DFT results

compound  space group  system  method  remark  result
Pt13B2  P-1, no. 2  Co interstitial (Co_i)  r2SCAN  for that concentration alone, with the framework broken  Co binding energy (one added atom) -2.10 eV
Ta2V2C3  C2/m, no. 12  Co interstitial (Co_i)  r2SCAN  -  Co binding energy (one added atom) -2.73 eV; partial atomic volume of a single added Co atom 11.1 Å³; net cell magnetic moment change ΔM for one added Co atom 0.00 μB
perovskite YRuO3  -  Co interstitial (Co_i)  r2SCAN  -  Co binding energy (one added atom) -3.18 eV; partial atomic volume of a single added Co atom 9.6 Å³; net cell magnetic moment change ΔM for one added Co atom 3 μB
SrPr4Sn15  P4/mmm, no. 123  Co interstitial (Co_i)  r2SCAN  4f moments left out  Co binding energy (one added atom) -0.57 eV; partial atomic volume of a single added Co atom 13.5 Å³; net cell magnetic moment change ΔM for one added Co atom 1.15 μB